compound & symmetry & system & theory & remark & principal ⁶⁹Ga hyperfine value (smallest in size) [MHz] & principal ⁶⁹Ga hyperfine value (middle in size) [MHz] & principal ⁶⁹Ga hyperfine value (largest in size) [MHz] \\
\hline
wurtzite GaN & P6$_3$mc, #186 & defect pair of an arsenic-for-nitrogen substitution and an iron-for-gallium substitution, charge +2, spin 5/2, about Cs symmetry, nucleus: Ga with 3 N at 1.89 to 1.90 Å and 1 As at 2.42 Å, 4.0 Å from the atom with the most spin, mean of 2 alike & hybrid DFT (HSE06) & a state with opposed spins is lower; not HSE06's ground state; the isotropic part lacks core polarization & -9.07 & -20.2 & -20.4 \\